Simulation summary

AuS2I (C2221); HSE06+D3; ρ_calc 5.439 g/cc; nearest-neighbor distance averaged over all atoms 2.238 Å; unit cell dimension a 8.595 Å; unit-cell parameter b 12.41 Å; unit-cell parameter c 4.442 Å; I-site bond length averaged over the 2 nearest neighbours 2.742 Å
Al4PAs2Sb (P-42m); r2SCAN; ρ_calc 3.582 g/cc; nearest-neighbor distance averaged over all atoms 2.456 Å; unit cell dimension a 5.754 Å; unit-cell parameter c 5.749 Å; Al-site bond length averaged over the 4 nearest neighbours 2.492 Å
zirconium ruthenium tantalum nitride ZrRu2TaN4 (P2/m); r2SCAN; ρ_calc 10.59 g/cc; nearest-neighbor distance averaged over all atoms 2.172 Å; unit cell dimension a 4.875 Å; unit-cell parameter b 3.269 Å; unit-cell parameter c 5.655 Å; angle between the a and c axes of the conventional cell 112.7 degrees
titanium(IV) oxide (Pna21); HSE06; ρ_calc 1.849 g/cc; nearest-neighbor distance averaged over all atoms 1.799 Å; unit cell dimension a 5.877 Å; unit-cell parameter b 8.311 Å; unit-cell parameter c 5.876 Å; Ti-site bond length averaged over the 4 nearest neighbours 1.799 Å [expt.: TiO2 (tetragonal): density = 4.27 g/cm³]
barium cadmium platinum oxide BaCdPt2O6 (Amm2); r2SCAN; ρ_calc 9.705 g/cc; nearest-neighbor distance averaged over all atoms 2.115 Å; unit cell dimension a 7.607 Å; unit-cell parameter b 3.196 Å; unit-cell parameter c 10.36 Å; Cd-site bond length averaged over the 8 nearest neighbours 2.493 Å
In2BiSbS6 (Pmn21); r2SCAN; ρ_calc 5.080 g/cc; nearest-neighbor distance averaged over all atoms 2.573 Å; unit cell dimension a 3.892 Å; unit-cell parameter b 9.383 Å; unit-cell parameter c 13.48 Å; average distance from Sb to its 3 nearest neighbors 2.561 Å
Zr2GeC (R3m); r2SCAN; ρ_calc 6.682 g/cc; nearest-neighbor distance averaged over all atoms 2.450 Å; unit cell dimension a 3.319 Å; unit-cell parameter c 20.87 Å; Zr-site bond length averaged over the 3 nearest neighbours 2.305 Å
Sr4SeS3 (Cmmm); HSE06; ρ_calc 3.855 g/cc; nearest-neighbor distance averaged over all atoms 3.031 Å; unit cell dimension a 8.621 Å; unit-cell parameter b 12.19 Å; unit-cell parameter c 4.309 Å; average distance from S to its 6 nearest neighbors 3.036 Å